We ran r²SCAN on the (10-2) surface of Sc4V6C9 (space group C2/m) and found that its surface energy is 1.61 J/m².
When NaAcN2H2 (space group Cm) is calculated with DD-r²SCANH with spin-orbit coupling, the excess of the least direct gap over the band gap by DD-r2SCANH is 0.31 eV.
When KLi2TaSi4O12 (space group C2) is calculated with r²SCAN, the shear modulus is 32 GPa and the Young's modulus is 84 GPa.
When Sc on Si's site in AlSi3C3N (space group P3m1) is calculated with the study of a defect (r²SCAN, against HSE06's band edges, with one trapped carrier's self-interaction removed), the defect's formation energy in mid-gap, under the growth that favours it is 2.87 eV.
When Ta8Os3Ir5Be3Al3Sn5 (space group R3m) is calculated with r²SCAN, the shear modulus is 76 GPa and the Young's modulus is 202 GPa.
When OsBeSi (space group I4mm) is calculated with derived from r²SCAN, and from the RPA on the lowest face (on RPBE's orbitals, with r²SCAN's relaxation), the Griffith toughness by the RPA is 1.62 MPa √m.
When Ba2In5B4N4 (space group P-6m2) is calculated with GGA-PBEsol, the calculated band gap is 0.00 eV.
When Cu4WO5 (space group I-4) is calculated with r²SCAN+U+rVV10, the volume is 13.4 Å³ per atom.
We ran r²SCAN on zinc-blende LiF and found that its bulk modulus is 58 GPa. In the lab, LiF (rocksalt, Fm-3m) shows a bulk modulus of 67 GPa (adiabatic).
When Mg8Se2S5Cl2 (space group Immm) is calculated with HSE, the calculated least direct gap is 3.65 eV and the calculated band gap with spin-orbit coupling is 3.52 eV.
When K3Nb6O16 (space group C2/m) is calculated with r²SCAN, the density is 4.13 g/cm³, the energy above competing phases is 22 meV/atom, the cohesive energy is 6.26 eV/atom and the states at Fermi level is 0.11 per eV per atom.
We ran HSE on YUO4 (space group Fddd) and found that its calculated least direct gap is 3.02 eV.
We ran GGA-PBEsol on Mg2Ti2Pt3 (space group I4/mmm) and found that its formation energy is -0.74 eV per atom.
We ran r²SCAN on Li3CuO2 (space group P4_2/mcm) and found that its net magnetic moment is 0.00 μB per atom.
When In(SeO4)(OH) (space group P-1) is calculated with HSE06+D3, the calculated least direct gap is 4.86 eV, the calculated band gap with spin-orbit coupling is 4.86 eV, the density is 4.37 g/cm³ and the energy above competing phases is -15 meV/atom.
When NiIrAs2Se2 (space group Pc) is calculated with r²SCAN, the largest atomic moment is 0.70 μB, the magnetisation is 0.00 T, the size of the spin polarisation at Fermi level is 0.00 % and the lead of parallel spins over the best other order is -48 meV per magnetic atom.
We ran r²SCAN+rVV10 on CdCO3·H2O (space group C2/c) and found that its density is 4.02 g/cm³, its energy above competing phases is 64 meV/atom and its cohesive energy is 4.44 eV/atom.
We ran r²SCAN on Zr5Pb2B8 (space group P-6m2) and found that its formation energy is -0.85 eV per atom.
When Sr3CuSbTe2 (space group P6_3/mmc) is calculated with r²SCAN, the electronic permittivity by r2SCAN is 7.77.
When CrAl3C3 (space group P63/mmc) (compare: mixture) is calculated with GGA-PBEsol, the volume in PBEsol is 10.56 Å³ per atom, the formation energy in PBEsol is 0.057 eV per atom and the largest moment on an atom in PBEsol is 2.22 μB.
We ran HSE on Cu3TaSe2S2 (space group Cmm2) and found that its net magnetic moment is 0.00 μB per atom.
When Zn5I2O12 (space group P312) is calculated with HSE, the calculated band gap is 2.22 eV.
We ran r²SCAN on VCoP (space group P-62m) and found that its shear modulus is 142 GPa and its Young's modulus is 352 GPa.
When NaLa(O2)2 (space group Pc) is calculated with r²SCAN, the density is 4.78 g/cm³ and the cohesive energy is 4.68 eV/atom.
When VBO4 (space group I-4) is calculated with DD-r²SCANH, the excess of the least direct gap over the band gap by DD-r2SCANH is 0.00 eV.
When Nb6O (space group Pmma) is calculated with r²SCAN, the net magnetic moment is 0.00 μB per atom.
When ThGeS4 (space group P2_1/c) is calculated with r²SCAN+rVV10, the formation energy is -1.29 eV per atom.
When InTe (space group P6_3/mmc) is calculated with the study of doping limits (r²SCAN+rVV10, against HSE06's band edges), the p-type doping limit above the valence-band top is -0.81 eV.
When a (102)-oriented CaNd2Os3Si9 surface (space group I4mm) is calculated with r²SCAN, the surface energy is 1.47 J/m².
When Ir15Ga16 (space group Cmmm) is calculated with r²SCAN, the net magnetic moment is 0.00 μB per atom.
When a (011)-oriented YScS3 surface (space group Cmcm) is calculated with r²SCAN, the ionization potential is 6.38 eV.
We ran r²SCAN+rVV10 on a (10-12)-oriented PdAgBi surface (space group P6_3/mmc) and found that its work function is 4.27 eV.